Simulation summary

1. Ge(110), with one H on each top Ge atom, etch step (*Ge)(*GeH)2Ge(OH) + H2O(g) + NH3(g) → (*Ge)(*GeH)Ge(OH)2 + *GeH2 + NH3(g) (H2O breaking the Ge-Ge chain bond, with NH3 as the proton's relay), 1.36 nm² cell: r2SCAN+rVV10 (remark: its k-points omit Γ, so the gap may be too wide) highest occupied level of the slab (before the step, relative to vacuum) -5.13 eV, lowest unoccupied level of the slab (before the step, relative to vacuum) -3.00 eV, highest occupied level of the slab (after the step, with any gaseous product gone, relative to vacuum) -5.10 eV
2. a-Si3N4 (NH2 areal density = 4.3 nm⁻², NH areal density = 4.3 nm⁻²), etch step (*N)2SiF2 + HCl(g) → (*N)SiClF2 + *NH (HCl breaking the Si-N back bond; once the site has reacted with 1 HF), at the Si that starts bonded to F at 1.59, F at 1.60, N at 1.71 and N at 1.73 Å, whose 1.71 Å bond breaks, 1.16 nm² cell: r2SCAN+rVV10 (remark: one patch of a glass that a learned potential made; one site of one small amorphous model; the surface is metastable, as it has a lower form) highest occupied level of the slab (before the step, relative to vacuum) -5.00 eV, lowest unoccupied level of the slab (before the step, relative to vacuum) -1.09 eV
3. low-cristobalite SiO2(101) with 4.9 OCH3 per square nanometre, etch step (*O)3Si(OCH3) + H2O(g) → (*O)3Si(OH) + CH3OH(g) (H2O replacing OCH3), 1.63 nm² cell: r2SCAN+rVV10 highest occupied level of the slab (after the step, with any gaseous product gone, relative to vacuum) -6.82 eV, lowest unoccupied level of the slab (after the step, with any gaseous product gone, relative to vacuum) -0.64 eV, change in the cell's outward dipole (after the step, with any gaseous product gone, from the surface before the step) -0.14 e Å
4. Si(100)-(2×1), with one H on each dimer atom, etch step (*Si)2(*SiH)Si• + SF4(g) → (*Si)2(*SiH)SiF + SF3(g) (the dangling bond taking F from SF4), 1.18 nm² cell: r2SCAN+rVV10 (remark: a structure isn't fully relaxed; its k-points omit Γ, so the gap may be too wide) highest occupied level of the slab (after the step, with any gaseous product gone, relative to vacuum) -5.44 eV, lowest unoccupied level of the slab (after the step, with any gaseous product gone, relative to vacuum) -3.78 eV
5. clean AlN(000-1)-(2×2) surface with Al adatoms, reaction AlCl3(g) → AlCl2* + Cl* (dissociative adsorption; AlCl2 goes to the N rest atom and Cl to the Al adatom) at an adatom and the nearest rest atom (bare Al and bare N), 1.00 nm² cell: r2SCAN+rVV10 (remark: its k-points omit Γ, so the gap may be too wide) highest occupied level of the slab (before the step, relative to vacuum) -4.38 eV, lowest unoccupied level of the slab (before the step, relative to vacuum) -2.69 eV
6. Si0.5Ge0.5(100)-(2×1), with one H on each dimer atom, etch step (*Si)2(*SiH)GeH → the surface without it + GeH2(g) (GeH2 leaving, with its neighbour's H), at the Ge that starts bonded to H at 1.54, Si at 2.40, Si at 2.41 and Si at 2.44 Å, whose 2.41 Å bond breaks, whose 2.40 Å bond breaks, whose 2.44 Å bond breaks, 1.22 nm² cell: r2SCAN+rVV10 (remark: its k-points omit Γ, so the gap may be too wide; one random arrangement of the alloy) highest occupied level of the slab (before the step, relative to vacuum) -5.06 eV, lowest unoccupied level of the slab (before the step, relative to vacuum) -3.38 eV